Simulation summary

- Pt(111), with a quarter layer of O in fcc hollows (2×2), etch step HF(g) → F (on 1 Pt) + H (on 1 O) (HF splitting its H-F bond, starting over Pt and O), periodic surface cell, 1.07 nm² in area: RPBE//r²SCAN+rVV10 (remark: not checked against measurements; its electronic state is in doubt) reaction barrier with respect to the adsorbed reactant 0.38 eV, energy of the transition state relative to the isolated reactants 0.42 eV, activation energy of the reverse reaction 0.12 eV, overall energy barrier (largest energy rise from any state to any later state) 0.42 eV
- amorphous HfO$_{2}$ with 6.7 OH/nm², reaction Mo(C6H6)2 → Mo(C6H6)* + C6H6, 1.19 nm² of surface per supercell: HSE06-D3(BJ)//r²SCAN+rVV10 (remark: r2SCAN+rVV10 missed its lab check on barriers; a lower path may exist; a structure isn't fully relaxed; one patch of a glass that a learned potential made; the saddle covers only part of the step; the saddle may be that of another motion) apparent barrier (transition state vs. separated reactants) 0.45 eV
- decomposition of chemisorbed or physisorbed RhF$_{2}$ to surface-bound RhF and F on Al/Rh-terminated RhAl(110): r²SCAN+rVV10//rev-vdW-DF2 (remark: the same calculation in rev-vdW-DF2 missed its lab check; further bonds break past the saddle) transition-state energy relative to the adsorbed reactant 0.61 eV
- gas-phase dissociative ionization e⁻ + GaH(NMe2) → Ga(NMe2)⁺ + H + 2 e⁻: r²SCAN-D4//ωB97X-D3(BJ) (remark: not checked against measurements) thermochemical threshold at 0 K 8.78 eV
- loss of H⁻ from BH(OH$_{2}$) on gas-phase electron attachment to leave neutral B(OH$_{2}$): CCSD(T)//ωB97X-D3(BJ) (remark: not checked against measurements; a structure keeps a stray imaginary mode; the neutral has a lower form) thermochemical threshold at 0 K 2.85 eV
- β-Si$_{3}$N$_{4}$(0001) passivated by 6.0 NH$_{2}$ and 6.0 NH per nm², etch step (*N)2(*NH)SiF + HF(g) + H2O(g) → (*N)(*NH)SiF2 + *NH + H2O(g) (HF breaking the Si-N back bond (to *N), with H2O as the proton's relay), periodic surface cell, 1.50 nm² in area: r²SCAN+rVV10 (remark: the saddle covers only a later part of the step) q$_{Bader}$(Si, reacting atom) at the TS 3.28 e, q$_{Bader}$(N, reacting atom) at the TS -2.04 e, q$_{Bader}$(F, reacting atom) at the TS -0.88 e, q$_{Bader}$(O, reacting atom) at the TS -1.21 e
- trigonal Tl$_{9}$Pd$_{13}$ in P$\bar{3}$m1, #164, r2SCAN-relaxed structure: HSE06 + Boltzmann transport with a constant relaxation time (remark: the same calculation in r2SCAN missed its lab check on Hall coefficients for a constant mean free path; a component's sign depends on the scattering that is assumed) low-field ordinary Hall constant at 295 K for a field applied along the a direction (positive if hole-like) -6.05 ×10⁻¹⁰ m³/C, low-field ordinary Hall coeff. (295 K, B ∥ c, n-type negative) -0.729 ×10⁻¹⁰ m³/C, direction-averaged initial slope dρ_H/dB of the ordinary Hall resistivity at 295 K (negative if electron-like) -4.27 ×10⁻¹⁰ m³/C
- gaseous germanium dichloride (GeCl2), Ge atom (bonded to 2 Cl), isolated molecular species: r²SCAN on r²SCAN+rVV10 geometries Ge Bader charge (ground state) 1.09 e, final-state partial charge on Ge from Bader analysis, including the charge of the core hole 1.45 e